{"compound": "NiAl (CsCl prototype), Σ3 (112)[1-10] symmetric tilt grain boundary, Ag on Ni site", "system": "one segregated atom for every 0.80 nm² of boundary", "method": "RPBE", "remark": "not checked against measurements", "energy of the solute at its most stable segregation site minus that on a substitutional site in bulk NiAl [eV]": -0.30}